Calculations on Sr-doped polar orthorhombic (Pca2_1) HfO2 with Sr on 3.12% of cation sites, compensating vacancies on 1.56% and uncompensated vacancies on 1.56% of the O sites (stress-free, one quasi-random Hf31SrO62 cell, uniform polarization reversal with oxygen crossing the cation planes, through Pbcm) with GGA-PBEsol (remark: the same calculation in r2SCAN+rVV10 missed its lab check; real films switch at far lower fields) yield an intrinsic switching field from the maximum slope of the energy path, forward of 18.6 MV/cm and an intrinsic coercive field for backward switching, from the steepest slope of the energy path of 18.7 MV/cm.

Calculations on polar orthorhombic (Pca21) HfO2 with La on 3.12% of the cation sites and V on 3.12% of the cation sites (stress-free, one quasi-random Hf30LaVO64 cell, uniform polarization reversal with the polar and spacer layers swapping roles) with r²SCAN (remark: the same calculation in r2SCAN+rVV10 missed its lab check; another path to the same state is lower; real films switch at far lower fields) yield an intrinsic switching field from the maximum slope of the energy path, forward of 12.7 MV/cm and an intrinsic coercive field for backward switching, from the steepest slope of the energy path of 11.3 MV/cm.

Calculations on polar orthorhombic (Pca21) ZrO2 with Sn on 6.25% of the cation sites ((001) film at 0% biaxial strain, one quasi-random Zr30Sn2O64 cell, uniform polarization reversal with the polar and spacer layers swapping roles) with r2SCAN+rVV10 (remark: this method missed its lab check; real films switch at far lower fields) yield an intrinsic switching field from the maximum slope of the energy path, forward of 9.8 MV/cm and an intrinsic coercive field for backward switching, from the steepest slope of the energy path of 9.8 MV/cm.

Calculations on polar orthorhombic Hf0.5Zr0.5O2 (space group Pca2_1) with 3.12% of the cations replaced by La and 1.56% of the anions replaced by H (stress-free, one quasi-random Zr16Hf15LaO63H cell, uniform polarization reversal with oxygen crossing the cation planes, through Pbcm) with r²SCAN (remark: the same calculation in r2SCAN+rVV10 missed its lab check; real films switch at far lower fields) yield an intrinsic switching field from the maximum slope of the energy path, forward of 16.6 MV/cm and an intrinsic coercive field for backward switching, from the steepest slope of the energy path of 16.5 MV/cm.

Calculations on wurtzite ZnO containing 25 at.% calcium relative to total cations ((0001) film at -2% biaxial strain, one quasi-random Zn36Ca12O48 cell, uniform polarization reversal through the layered hexagonal structure) with LDA (remark: the same calculation in r2SCAN+rVV10 missed its lab check; real films switch at far lower fields) yield an intrinsic switching field from the maximum slope of the energy path, forward of 53.7 MV/cm and an intrinsic coercive field for backward switching, from the steepest slope of the energy path of 50.9 MV/cm.

Calculations on Er-doped polar orthorhombic HfO2 (Pca2₁) with Er on 6.25% of cation sites and charge-compensating vacancies on 1.56% of O sites ((111) film at 0% biaxial strain, one quasi-random Hf30Er2O63 cell, uniform polarization reversal with oxygen crossing the cation planes, through Pbcm) with GGA-PBEsol (remark: the same calculation in r2SCAN+rVV10 missed its lab check; real films switch at far lower fields) yield an intrinsic switching field from the maximum slope of the energy path, forward of 19.5 MV/cm and an intrinsic coercive field for backward switching, from the steepest slope of the energy path of 18.6 MV/cm.

With GGA-PBEsol, we obtain for polar orthorhombic (Pca21) Hf0.5Zr0.5O2 with Ba on 6.25% of the cation sites and Nb on 12.5% of the cation sites (stress-free, one quasi-random Hf13Zr13Nb4Ba2O64 cell, uniform polarization reversal with the polar and spacer layers swapping roles) (remark: the same calculation in r2SCAN+rVV10 missed its lab check; another path to the same state is lower; real films switch at far lower fields) an intrinsic switching field from the maximum slope of the energy path, forward of 11.2 MV/cm and an intrinsic coercive field for backward switching, from the steepest slope of the energy path of 10.1 MV/cm.

With r²SCAN, we obtain for polar orthorhombic (Pca21) ZrO2 with Ca on 6.25% of the cation sites and W on 6.25% of the cation sites (stress-free, one quasi-random Zr28Ca2W2O64 cell, uniform polarization reversal through the tetragonal structure) (remark: the same calculation in r2SCAN+rVV10 missed its lab check; real films switch at far lower fields) an intrinsic switching field from the maximum slope of the energy path, forward of 4.8 MV/cm and an intrinsic coercive field for backward switching, from the steepest slope of the energy path of 4.7 MV/cm.